dissociative ionization of gaseous Cr(CO)5(PH3) by electron impact to give Cr(CO)4(PH3) + CO⁺ + 2 e⁻ by r2SCAN-D4//ωB97X-D3(BJ) (remark: not checked against measurements) → thermochemical threshold energy at 0 K 15.79 eV
gas-phase ion-pair formation e⁻ + PMe2(tBu) → PMe(tBu)⁺ + CH3⁻ + e⁻ by ωB97M-V//ωB97X-D3(BJ) (remark: not checked against measurements) → thermochemical threshold energy at 0 K 10.28 eV
gas-phase dissociative ionization e⁻ + WO2H(OiPr) → WO2H + OiPr⁺ (rearranged) + 2 e⁻ by CCSD(T)//ωB97X-D3(BJ) (remark: not checked against measurements; some of this molecule's thresholds have a large triples correction) → thermochemical threshold energy at 0 K 10.87 eV
F-atom loss on electron ionization of gaseous TaF4(OH) (products: TaF3(OH)⁺ + F + 2 e⁻) by CCSD(T)//ωB97X-D3(BJ) (remark: not checked against measurements) → thermochemical threshold energy at 0 K 13.02 eV